When thermal ALD of NiSi on Ni/Si-terminated NiSi(111) from Ni(CH2CHCH2)Cp, then SiH3CH3 (doses: 10 Pa for 2 s then 100 Pa for 10 s, with 5 s purges) is calculated with a mean-field microkinetic model on r2SCAN+rVV10//rev-vdW-DF2 (worse than guessing on published processes) (remark: this model missed its lab check; the model has no sink for the precursor's carbon, so any that stays limits growth; no growth of NiSi, with solid C favoured; that may be false, as this functional puts deposition too far uphill; not yet steady), the net Ni growth per cycle (200 °C) is 0.010 atoms/nm², the net Si growth per cycle (200 °C) is 0.00 atoms/nm², the net Ni growth per cycle (300 °C) is 0.020 atoms/nm² and the net Si growth per cycle (300 °C) is 0.052 atoms/nm². When thermal ALD of NiSi2 on Si-terminated NiSi2(111) from Ni(iPr-dad)2, then SiCl4, then H2 (doses: 10 Pa for 2 s then 100 Pa for 10 s then 100 Pa for 10 s, with 5 s purges, iPr-dad: 1,4-diisopropyl-1,4-diazabutadiene) is calculated with a mean-field microkinetic model on r2SCAN+rVV10//rev-vdW-DF2 (worse than guessing on published processes) (remark: this model missed its lab check; growth from the precursor alone may be false; the model has no sink for the precursor's carbon, so any that stays limits growth; no growth of NiSi2, with solid Si3N4 favoured; that may be false, as this functional puts deposition too far uphill), the net Ni growth per cycle (200 °C) is 0.00 atoms/nm² and the net Si growth per cycle (200 °C) is 0.00 atoms/nm². We ran a mean-field microkinetic model on rev-vdW-DF2 (worse than guessing on published processes) on AB-type thermal ALD of Ni₂Si (A = NiCl₂, B = SiH₄) on the Ni-terminated δ-Ni₂Si(100) surface in the b < a < c cell setting (doses: 10 Pa for 2 s then 100 Pa for 10 s, with 5 s purges) (remark: this model missed its lab check; growth from the precursor alone may be false; some by-products' volatility is assumed; saturation is unsure, as dense layers rebuild the surface; by-products leave only because the model's crowding weakens their binding; unlimited, CVD-like growth from an endless supply of gas, off the film's composition; the amount may depend on the film's assumed reach) and found that its net Ni growth per cycle (400 °C) is 61 atoms/nm² and its net Si growth per cycle (400 °C) is 120 atoms/nm².